Simulation summary

According to PBE, AgCdInSb2 (#36) ((001) plane strained biaxially by +2%) has a D(E) averaged from about 0.2 eV below to about 0.2 eV above E_F of 0.400 states/eV per atom, a total energy per atom referenced to zero strain of 4.592 meV atom⁻¹ and a mean in-plane stress (negative in compression) of 1.323 GPa.